Simulation summary

When InGaSSe2 (Cc) is calculated with DFT-HSE06 (remark: doubtful: it includes the strain energy of another functional's geometry), the alloy formation enthalpy from the I41md parent compounds In2SSe2 and Ga2SSe2 is -2.614 meV per atom.